r²SCAN+rVV10 run on SiMe4 adsorbed on Si0.5Ge0.5(100)-(2×1), with one Cl on each dimer atom, coverage 0.82 per nm², intact (remark: one random arrangement of the alloy) finished: shortest nonbonded H···Cl distance between adsorbate H and surface Cl = 2.92 Å
r²SCAN+rVV10 run on HCl adsorbed on Cl-terminated Si(111), with one Cl on each top Si atom, coverage 0.87 per nm², intact finished: shortest nonbonded H···Cl distance between adsorbate H and surface Cl = 2.80 Å, maximum change in Cl–H bond length upon adsorption = 0.004 Å
r²SCAN+rVV10 run on H2O adsorbed on β-Si3N4(0001) with 6.0 Cl and 6.0 NH per nm², coverage 0.67 per nm², intact (remark: at best metastable, as a reacted form is lower in r2SCAN+rVV10) finished: shortest nonbonded H···Cl distance between adsorbate H and surface Cl = 2.75 Å, maximum change in O–H bond length upon adsorption = 0.002 Å
r²SCAN+rVV10 run on H2S on chlorinated monoclinic HfO2(-111) with 2.3 terminal and 6.9 bridging Cl per nm², coverage 0.76 per nm², intact finished: shortest nonbonded H···Cl distance between adsorbate H and surface Cl = 2.64 Å, maximum change in S–H bond length upon adsorption = 0.005 Å